First-principles data

Formula, System, Method, Remark, Result
single Ag-for-Ti substitution 1.3 Å under the terminating Al plane of Al3Ti(110), Ag moves off-site on relaxation, r2SCAN+rVV10 on rescaled rev-vdW-DF2 geometries, the same calculation in rev-vdW-DF2 missed its lab check on pure metals, substitutional energy of Ag at the Ti site (μ_Ag and μ_Ti from the pure solids) 1.79 eV; energy of the impurity at this site relative to the same kind of site 4.0 Å deep (negative means more stable here) 0.06 eV
gas-phase ligand exchange between PtCl2(CO)2 and SiH2Cl2 to form PtHCl(CO)2 and SiHCl3, -, ωB97X-D3(BJ), -, activation entropy at 298 K and 1 bar relative to the separated reactants on the singlet surface -173.7 J/(mol K); ZPE correction to the singlet barrier height measured from the isolated reactants 2.1 kJ/mol
a-InGaZnO (In:Ga:Zn = 1:2:1), "In atom (with a share of the trapped electrons; neighbours O at 2.12, 2.16, 2.18 and 2.46 Å; nearest metal Ga at 2.67 Å; 1.44 Å from the defect) at an O vacancy (charge 0; the missing O was bonded to 1 In, 2 Ga and 1 Zn; nearest metals In at 1.4 Å, Ga at 1.8 Å, Zn at 2.5 Å, Ga at 2.5 Å and Ga at 3.5 Å)", r2SCAN ΔSCF, not checked against measurements; a learned potential made the glass, In 3d binding energy relative to the average for indium in the defect-free film -0.10 eV
"freestanding (110)-oriented film of rocksalt AlN (Fm-3m, 6 cation layers thick)", uncovered surfaces, r2SCAN on r2SCAN+rVV10 geometries, not checked against measurements, surface energy σ (mean of both faces) 3.52 J m⁻²; ΔE vs. bulk WZ (P63mc) 1172.6 meV per cation; energy of the crystal that it was cut from relative to the bulk wurtzite (P63mc) phase 331.0 meV per cation; absolute vacuum-level difference between the two surfaces 0.01 eV
"TiN(111), with a full layer of O in the places of the next N, and H on one O in three", "reaction O-H* + MoO2Br2 → O-MoO2Br* + HBr, 0.93 nm² cell", RPBE//r2SCAN+rVV10, not checked against measurements; a structure isn't fully relaxed, "reaction energy with the products still adsorbed, referenced to the separated reactants 0.49 eV; energy of the separated products relative to the separated reactants 0.47 eV; desorption energy of the gaseous by-product -0.01 eV"
electron-impact ion-pair formation from gas-phase TiCl3Br giving TiCl3⁺ and Br⁻, -, PBE0-D3(BJ)//ωB97X-D3(BJ), not checked against measurements, thermodynamic threshold energy at 0 K 8.86 eV
interstitial C near the interfaces of SiO2 on 4H-SiC(0001) and (000-1), "Si face ((0001)) of 4H-SiC under SiO2, 6.8 Å into the 4H-SiC from interface 1, q = +2: bonded to 1 C + 2 Si, q = -2: bonded to 1 C + 3 Si", DFT-HSE06, one site in one model; this method missed its lab check; includes rebonding, optical transition level for charge 0 → -1 above EV of 4H-SiC 3.35 eV; reorganisation energy released in charge state -1 after vertical charge transition from 0 0.97 eV; optical transition level for charge -1 → 0 above EV of 4H-SiC 1.55 eV; reorganisation energy released in charge state 0 after vertical charge transition from -1 0.84 eV; mass-weighted structural difference between the equilibrium geometries in charge states 0 and -1 11.8 amu^½ Å
a-InGaZnO (In:Ga:Zn = 2:1:2), "Zn atom (bonded to 5 O at 1.96 to 2.24 Å), pristine, quenched model 2", DFT-r2SCAN, such values missed their lab check; a learned potential made the glass, C_Q (e²qQ/h) of ⁶⁷Zn -21.0 MHz; electric field gradient asymmetry parameter 0.40
monoclinic Ga2O3, "O-site Br (BrO), 4i Wyckoff site, 3 Ga neighbours, mean distance 1.91 Å", r2SCAN with HSE06 band edges, the carriers may be the host's own; a charge may not be stable; such peaks were too low in GaN; this method missed its lab check on levels, "free-to-bound emission peak (radiative electron capture, initial q = +2) 3.02 eV"
acac adsorbed on Ni/Si-terminated NiSi(111), acac: acetylacetonate, RPBE//rev-vdW-DF2, the same calculation in rev-vdW-DF2 missed its lab check, "formation energy taking CH4(g), H2O(g) and H2(g) as reference states 5.37 eV"
gas-phase oxygen atom transfer reaction MoCl4 + N2O → MoOCl4 + N2, -, transition-state theory with Eckart tunneling on PW6B95-D3(BJ)//ωB97X-D3(BJ), "the same calculation in ωB97M-V missed its lab check on rates; spin-contaminated; needs a change of spin, so may be far slower", log10 of the HPL rate coefficient (cm³ molecule⁻¹ s⁻¹) on the singlet PES at 100 °C -31.5; log10 of the HPL rate coefficient (cm³ molecule⁻¹ s⁻¹) on the singlet PES at 200 °C -27.8; log10 of the HPL rate coefficient (cm³ molecule⁻¹ s⁻¹) on the singlet PES at 300 °C -25.3; log10 of the HPL rate coefficient (cm³ molecule⁻¹ s⁻¹) on the singlet PES at 400 °C -23.4
lone gold atom on a free-standing one-layer 1H-TaS2 membrane with one vacant S column (two S atoms missing), -, RPBE on rev-vdW-DF2 geometries, the same calculation in r2SCAN+rVV10 missed its lab check, "binding energy at the most stable site, relative to the free atom (positive = bound) 3.01 eV; saddle-point energy for passing through, measured from the free-atom limit -1.66 eV; energy change from an adatom on the pristine sheet to the most stable site -2.08 eV; energy relative to an adatom on the pristine sheet at the transition state for passing through -0.73 eV"